Computed values

With rev-vdW-DF2, we obtain for the band of the antisymmetric C-H stretch of CH3 bonded to N (the higher in wavenumber of 2 such; 6 modes per cell) at the reacting site after the step La-O-H* + Hf(NMe2)4 → La-O-Hf(NMe2)3* + HNMe2 (earlier: LaCp3 binds at O-H and loses Cp as CpH, then H2O replaces the grafted group's Cp with OH, releasing CpH (twice)) on α-cristobalite SiO2(101) with 4.9 single silanols per nm² (1.6 nm² cell) (remark: such values missed their lab check in r2SCAN+rVV10; other bonds also changed, which the equation doesn't show; the product may have lower forms) a harmonic wavenumber (intensity-weighted mean) of 2962 cm-1.

With RPBE on r2SCAN geometries, we obtain for In-for-Ti substitution in amorphous TiB2 (averaged over the different sites) (remark: not checked against measurements; a learned potential made the glass; some hops differ from the host atom's; sites were chosen for an easy hop of the host's atom) a binding energy to a neighbouring Ti vacancy (positive if they attract) of 0.39 eV and an activation energy of the vacancy hop relative to Ti's own (barrier difference less binding) of -1.32 eV.